First-principles data

RPBE//rev-vdW-DF2 gives C2H5 adsorbed on Al/Ir-terminated IrAl(110) (remark: the same calculation in rev-vdW-DF2 missed its lab check) a formation energy relative to CH4(g) and H2(g) of 1.71 eV.
DD-PBE0 gives O interstitial in amorphous In-Ga-Zn-O (In:Ga:Zn = 1:4:1) (at a site where it rests at charge 0 as a peroxide ion, with O bonded to In at 2.17 Å, In at 2.23 Å, and O bonded to Ga at 1.93 Å, Ga at 2.02 Å, Fermi level at the conduction band minimum, against ½O2) (remark: a learned potential made the glass; not checked against measurements, and a related check on crystals missed; a single hole may be bound too weakly; one site in one model) an energy of formation for charge state -1 of -0.33 eV.